Calculated properties

compound	case	method	remark	result
the reaction AlH2Cl* → AlHCl* + H* on Al-terminated RuAl(100)	-	optB88-vdW//rev-vdW-DF2	the same calculation in rev-vdW-DF2 missed its lab check	activation barrier relative to the adsorbed reactant 0.94 eV; apparent activation energy relative to the gas-phase reactant -1.47 eV
the reaction RhCp(CO)2* → Rh(CO)2* + (Cp)* on Rh(111) precovered with 1.3 (Cp) per nm²	1.57 nm² cell	rev-vdW-DF2	this method missed its lab check on clean surfaces' barriers; it may split as it lands; DFT didn't follow the whole path	activation barrier relative to the adsorbed reactant 0.54 eV
*AlBrCl2 → *AlCl2 + *Br on Al3Ti(110) (Al-terminated)	-	optB88-vdW//rev-vdW-DF2	the same calculation in rev-vdW-DF2 missed its lab check	activation barrier relative to the adsorbed reactant 0.17 eV; apparent activation energy relative to the gas-phase reactant -1.93 eV
the reaction SiBrI2* → SiBrI* + I* on Si-terminated C54-TiSi2(111)	-	optB88-vdW//rev-vdW-DF2	the same calculation in rev-vdW-DF2 missed its lab check	activation barrier relative to the adsorbed reactant 0.08 eV